formula; space group; system; theory; result
MnFeSSe; R3m; constrained to the MgMnSSe lattice; DFT (PBEsol); "DOS within ~0.2 eV of E_F 1.065 states/eV per atom; Fermi velocity averaged over the Fermi surface 2.414 10⁵ m/s; spin polarization ratio near the Fermi energy -50.29 %; maximum spin magnetic moment on a single atom 4.114 μ_B"
Mo3WS7Se; P3m1; (0001) plane strained biaxially by +1%; PBE+D3(BJ); cell volume per atom 17.9 Å³/atom